{"formula": "a free-standing (101) film of 8 cation layers cut from polar orthorhombic (Pca21) Hf0.5Zr0.5O2", "case": "polar axis c, Hf and Zr in alternate planes, at +1.5% biaxial strain, with 1 × (OH⁻ added on the positive face and H⁺ added on the negative face) per 38 Å² cell", "xc": "one-shot HSE06 on r2SCAN+rVV10 orbitals and geometries", "remark": "not checked against measurements; sensitive to the arrangement of H; the k-mesh can miss a band edge", "electron affinity of the P+ face measured from the bulk E_C [eV]": 2.51, "electron affinity (EA) based on the bulk conduction band edge, on the face with negative polarisation charge [eV]": 0.98}
{"formula": "freestanding HfO₂ membrane with (111) faces and 5 cation layers, derived from the polar oIII polymorph (Pca2_1)", "case": "P ∥ c, 1 O²⁻ per 45 Å² moved from the −P face to the +P face", "xc": "one-shot HSE06 on r2SCAN+rVV10 orbitals and geometries", "remark": "not checked against measurements; the k-mesh can miss a band edge", "electron affinity of the P+ face measured from the bulk E_C [eV]": 0.91}
{"formula": "freestanding ZrO₂ membrane with (011) faces and 8 cation layers, derived from the polar oIII polymorph (Pca2_1)", "case": "c as the polar axis, biaxial strain of -1.5%, no adsorbates", "xc": "r2SCAN+rVV10", "remark": "not checked against measurements; it may have no barrier to the lower form; only metastable; the k-mesh can miss a band edge", "electron affinity of the P+ face measured from the bulk E_C [eV]": 1.21, "electron affinity (EA) based on the bulk conduction band edge, on the face with negative polarisation charge [eV]": 2.99}